## perovskite EuPdH$_3$, (1 0 0)-oriented surface, top layer PdH$_2$, then EuH and, on the other side, top layer EuH, then PdH$_2$
DFT (r2SCAN) results
avg. surface energy γ$_s$: 1.10 J m-2
mean tensile surface stress τ (in-plane average): 1.3 N/m

## Sr$_2$MgRhO$_6$ in I4/m, (1 1 0)-oriented surface, top layer Sr$_2$O$_2$, then O and, on the other side, top layer O, then MgRhO$_2$
DFT (r2SCAN) results
avg. surface energy γ$_s$: 1.22 J m-2
filled surface-state level above E$_v$: 0.30 eV
mean tensile surface stress τ (in-plane average): 1.6 N/m

## LaAg$_8$Al$_4$ in I4/mmm, (1 0 0)-oriented surface, top layer a half layer of Ag, then Ag and 4 Al and, on the other side, top layer a half layer of Ag, then LaAg$_4$
DFT (r2SCAN) results
avg. surface energy γ$_s$: 1.15 J m-2
mean tensile surface stress τ (in-plane average): 1.2 N/m

## CuFeS2 in I-42d, (101) surface, ending in Cu over S and Cu and, on the other side, ending in S over Fe, S and Fe
DFT (r2SCAN) results
avg. surface energy γ$_s$: 0.66 J m-2
mean tensile surface stress τ (in-plane average): -0.2 N/m

## Y$_4$Rh$_9$Ge$_5$ in R$\bar{3}$m, (10$\bar{1}$1)-oriented surface, top layer a half layer of Y, then Rh, Y and Rh and, on the other side, top layer a half layer of Y, then Rh, Y and Ge
DFT (r2SCAN) results
avg. surface energy γ$_s$: 1.80 J m-2
mean tensile surface stress τ (in-plane average): 1.3 N/m

## tulameenite (FePt$_2$Cu), (0 0 1)-oriented surface, top layer FeCu, then 2 Pt and, on the other side, top layer 2 Pt, then FeCu
DFT (r2SCAN) results
avg. surface energy γ$_s$: 2.38 J m-2
mean tensile surface stress τ (in-plane average): 2.3 N/m

## Ba$_2$SbTeSe$_5$ in Cmc2$_1$, (0 0 1)-oriented surface, top layer Se, then Sb and, on the other side, top layer Se, then Te
r²SCAN+rVV10 results
avg. surface energy γ$_s$: 0.39 J m-2
mean tensile surface stress τ (in-plane average): 0.2 N/m

## cubic BaVO$_3$, (1 0 0)-oriented surface, top layer BaO, then VO$_2$ and, on the other side, top layer VO$_2$, then BaO
DFT (r2SCAN) results
avg. surface energy γ$_s$: 1.12 J m-2
mean tensile surface stress τ (in-plane average): 2.8 N/m

## HfZrO4 in I41md, (101) surface, ending in 2 O over 2 O and HfZr3 and, on the other side, ending in 2 O over 2 O and Hf3Zr
DFT (r2SCAN) results
avg. surface energy γ$_s$: 1.31 J m-2
filled surface-state level above E$_v$: 0.53 eV
mean tensile surface stress τ (in-plane average): 4.8 N/m

## Ni2W(CN)8(112) slab in I4/mcm, #140, top layer C2N2, then Ni2W2 and, on the other side, top layer 2 C, then 2 N
DFT (r2SCAN) results
avg. surface energy γ$_s$: 0.69 J m-2
E$_{CBM}$ − E$_{SS}$ (lowest unoccupied surface state): 1.05 eV
mean tensile surface stress τ (in-plane average): 0.6 N/m

## D022 vanadium trialuminide, (1 0 1)-oriented surface, top layer Al, then Al and V and, on the other side, top layer Al, then V
DFT (r2SCAN) results
avg. surface energy γ$_s$: 2.28 J m-2
mean tensile surface stress τ (in-plane average): 1.8 N/m

## Sr$_4$Ca$_3$Mg in P4/mmm, (0 0 1)-oriented surface, top layer Sr, then Mg and, on the other side, top layer Ca, then Sr, Ca, Sr and Ca
DFT (r2SCAN) results
avg. surface energy γ$_s$: 0.42 J m-2
mean tensile surface stress τ (in-plane average): 0.5 N/m

## NdAg2Ge2 in I4/mmm, (101) surface, ending in Ag over Ge and, on the other side, ending in Nd over Ag
DFT (r2SCAN) results
avg. surface energy γ$_s$: 1.23 J m-2
mean tensile surface stress τ (in-plane average): 0.5 N/m

## Tb$_2$RuB$_6$ in Pbam, (1 0 0)-oriented surface, top layer Tb (out of TbB), then B and TbB and, on the other side, top layer B, then B (out of TbB) and B
DFT (r2SCAN) results
avg. surface energy γ$_s$: 2.78 J m-2
mean tensile surface stress τ (in-plane average): 1.8 N/m

## BaPdSi in P213, (111) surface, ending in Pd over 3 Si and, on the other side, ending in Ba over Si
DFT (r2SCAN) results
avg. surface energy γ$_s$: 1.01 J m-2
mean tensile surface stress τ (in-plane average): 0.1 N/m

## CuAlTeSe in Cc, (1 1 $\bar{1}$)-oriented surface, top layer Se, then Al and, on the other side, top layer Cu, then Se and Cu
DFT (r2SCAN) results
avg. surface energy γ$_s$: 0.45 J m-2
mean tensile surface stress τ (in-plane average): -0.3 N/m

## Mn$_4$As$_3$ in C2/m, (1 0 0)-oriented surface, top layer a half layer of Mn, then As and, on the other side, top layer a half layer of Mn, then Mn and As
DFT (r2SCAN) results
avg. surface energy γ$_s$: 1.19 J m-2
mean tensile surface stress τ (in-plane average): -0.2 N/m

## CaMoO3 in Pnma, (010) surface, ending in O over Mo and, on the other side, ending in CaO over O
DFT (r2SCAN) results
avg. surface energy γ$_s$: 1.34 J m-2
mean tensile surface stress τ (in-plane average): 0.8 N/m

## Zr$_3$Pd$_4$ in R$\bar{3}$, (10$\bar{1}$1)-oriented surface, top layer Zr, then Pd
DFT (r2SCAN) results
avg. surface energy γ$_s$: 1.81 J m-2
mean tensile surface stress τ (in-plane average): 1.7 N/m

## Y$_2$FeGa$_8$ in P4/mmm, (1 0 1)-oriented surface, top layer Ga, then Ga and Y and, on the other side, top layer Ga, then Y
DFT (r2SCAN) results
avg. surface energy γ$_s$: 1.25 J m-2
mean tensile surface stress τ (in-plane average): 1.5 N/m

## ScAlCO in R$\bar{3}$m, (10$\bar{1}$1)-oriented surface, top layer O, then Al and, on the other side, top layer Sc, then O
DFT (r2SCAN) results
avg. surface energy γ$_s$: 2.44 J m-2
mean tensile surface stress τ (in-plane average): -0.3 N/m

## V7Al45 in C2/m, (001) surface, ending in VAl6 over Al and, on the other side, ending in Al over 2 Al and 3 Al
DFT (r2SCAN) results
avg. surface energy γ$_s$: 1.47 J m-2
mean tensile surface stress τ (in-plane average): 1.6 N/m

## LuBiO$_3$ in C2/c, (1 1 $\bar{1}$)-oriented surface, top layer O, then BiO$_2$ and, on the other side, top layer O, then BiO
DFT (r2SCAN) results
avg. surface energy γ$_s$: 1.04 J m-2
filled surface-state level above E$_v$: 0.65 eV
mean tensile surface stress τ (in-plane average): -0.4 N/m

## Pd$_3$Bi in Pmma, (0 0 1)-oriented surface, top layer PdBi, then 4 Pd and, on the other side, top layer 2 Pd, then Pd$_2$Bi$_2$
DFT (r2SCAN) results
avg. surface energy γ$_s$: 0.95 J m-2
mean tensile surface stress τ (in-plane average): 1.7 N/m

## CuScZrS4 in Imma, (001) surface, ending in Cu over Sc2S4 and, on the other side, ending in Zr2S4 over Cu
DFT (r2SCAN) results
avg. surface energy γ$_s$: 0.65 J m-2
mean tensile surface stress τ (in-plane average): 0.0 N/m

## beta-LaSc3(BO3)4 in R32, (11-23) surface, ending in O over 2 O, O and La and, on the other side, ending in O over 2 O and B
DFT (r2SCAN) results
avg. surface energy γ$_s$: 1.12 J m-2
filled surface-state level above E$_v$: 0.62 eV
E$_{CBM}$ − E$_{SS}$ (lowest unoccupied surface state): 0.47 eV
mean tensile surface stress τ (in-plane average): 0.5 N/m

## Ca$_8$In$_3$ in P$\bar{1}$, (0 1 0)-oriented surface, top layer In, then 2 Ca and, on the other side, top layer Ca, then Ca$_2$In
DFT (r2SCAN) results
avg. surface energy γ$_s$: 0.68 J m-2
mean tensile surface stress τ (in-plane average): 0.3 N/m

## AgAlTeSe in Cc, (1 1 $\bar{1}$)-oriented surface, top layer Ag, then Se and, on the other side, top layer Te, then Al
r²SCAN+rVV10 results
avg. surface energy γ$_s$: 0.49 J m-2
mean tensile surface stress τ (in-plane average): 0.1 N/m

## Zr$_6$Rh$_7$Al$_{16}$ in Fm$\bar{3}$m, (1 1 1)-oriented surface, top layer 3 Zr, then 3 Al and, on the other side, top layer 3 Al, then Rh$_4$Al$_2$
DFT (r2SCAN) results
avg. surface energy γ$_s$: 1.88 J m-2
mean tensile surface stress τ (in-plane average): 1.5 N/m

## Sr$_2$Ir$_4$InSb$_3$ in P$\bar{4}$m2, (1 0 1)-oriented surface, top layer IrSb, then IrSb and IrSb and, on the other side, top layer 2 Sr, then IrIn
DFT (r2SCAN) results
avg. surface energy γ$_s$: 1.00 J m-2
mean tensile surface stress τ (in-plane average): 1.2 N/m

## Fe5SiB2 in I4/mcm, (110) surface, ending in 2 Fe over Fe2Si2 and, on the other side, ending in B over Fe4B2
DFT (r2SCAN) results
avg. surface energy γ$_s$: 2.43 J m-2
mean tensile surface stress τ (in-plane average): 3.2 N/m

## V$_4$Si$_2$C in Pbam, (0 1 0)-oriented surface, top layer V, then C and, on the other side, top layer Si, then V
DFT (r2SCAN) results
avg. surface energy γ$_s$: 2.73 J m-2
mean tensile surface stress τ (in-plane average): 0.8 N/m